HSE06 ΔSCF on r2SCAN+rVV10 geometries gives a Cl atom (bonded to Mo, and to Hf of the surface; accepting an H bond from N) of intact adsorbed MoO2Cl2 on aminated monoclinic HfO2(001), with 3.8 bridging NH2 and 3.8 bridging OH per nm² (coverage 0.95 per nm²) (remark: its lab check passed, but had no case like this; the surface is metastable, as it has a lower form) a BE(Cl 2p3/2) relative to E_vac of the surface prior to adsorption (single-line experimental calibration) of 202.82 eV.
HSE06 ΔSCF on r2SCAN+rVV10 geometries gives a Cl atom (in Cl2Si; bonded to Si, and to Al of the surface; Cl-Si 2.35 Å, Cl-surface Al 2.28 Å) of the adsorbed product of the step SiCl3* → SiCl2* + Cl* (earlier: Si2Cl6 dissociates at its bond to SiCl3; SiCl3 = trichlorosilyl) on Al₂O₃(0001) (α phase, clean surface) (coverage 0.73 per nm²) (remark: its lab check passed, but had no case like this; the product may have lower forms) a BE(Cl 2p3/2) relative to E_vac of the surface prior to adsorption (single-line experimental calibration) of 205.20 eV.
PBEsol ΔSCF on r2SCAN+rVV10 geometries predicts that a Cl atom (bonded to Ti of the surface; one of 3 alike) of reacted WCl6 (split into Cl3W (on Si and Ti) and 3 × Cl (on Ti)) on bare, unpassivated (001) surface of the C54 polymorph of TiSi₂ (coverage 0.64 per nm²) (remark: its lab check passed, but had no case like this; the thin slab distorts; the surface is metastable, as it has a lower form; other products may be lower) has a binding energy of the Cl 2p3/2 photoemission line (zero at the Fermi level, calibrated using one measured line) of 197.94 eV.
r2SCAN ΔSCF on r2SCAN+rVV10 geometries predicts that a Cl atom (in ClSb; bonded to Sb; accepting an H bond from O) of the adsorbed product of the step O-SbCl2* + H → O-SbCl* + HCl (earlier: SbCl3 binds at O-H and loses Cl as HCl) on α-cristobalite SiO₂(101) surface with 4.9 single silanol groups per nm² (coverage 0.61 per nm²) (remark: its lab check passed, but had no case like this; the product may have lower forms; less sure, as electrons probably drifted into a level that the hole pulls down) has a BE(Cl 2p3/2) relative to E_vac of the surface prior to adsorption (single-line experimental calibration) of 204.89 eV.
PBEsol ΔSCF on r2SCAN+rVV10 geometries gives a Cl atom (in BCl2; bonded to B) of the adsorbed product of the step BCl3 → BCl2* + Cl* on bare Pt(111) surface (coverage 0.94 per nm²) (remark: its lab check passed, but had no case like this; the program warned about the relaxation's electronic state; the product may have lower forms) a binding energy of the Cl 2p3/2 photoemission line (zero at the Fermi level, calibrated using one measured line) of 198.39 eV.
r2SCAN ΔSCF on r2SCAN+rVV10 geometries predicts that a Cl atom (in Cl2HSi; bonded to Si) of reacted SiHCl3 (split into Cl2HSi (on N and Si) and Cl (on Si)) on adsorbate-free β-Si₃N₄(0001) (coverage 0.67 per nm²) (remark: its lab check passed, but had no case like this; the surface is metastable, as it has a lower form; other products may be lower) has a BE(Cl 2p3/2) relative to E_vac of the surface prior to adsorption (single-line experimental calibration) of 206.05 eV.
PBEsol ΔSCF on r2SCAN+rVV10 geometries gives a Cl atom (bonded to 2 Ga of the surface; one of 2 alike) of reacted SiCl4 (split into Cl2Si (on O) and 2 × Cl (on Ga)) on bare β-Ga2O3(010) (coverage 0.73 per nm²) (remark: its lab check passed, but had no case like this; the surface is metastable, as it has a lower form; other products may be lower) a BE(Cl 2p3/2) relative to E_vac of the surface prior to adsorption (single-line experimental calibration) of 205.38 eV.
PBEsol ΔSCF on r2SCAN+rVV10 geometries gives a Cl atom (bonded to Si) of intact adsorbed SiH2Cl2 on hydroxylated monoclinic ZrO2(-111), with 4.5 bridging OH per nm² (coverage 0.75 per nm²) (remark: its lab check passed, but had no case like this; at best metastable, as a reacted form is lower; a bond of the surface opens) a BE(Cl 2p3/2) relative to E_vac of the surface prior to adsorption (single-line experimental calibration) of 202.97 eV.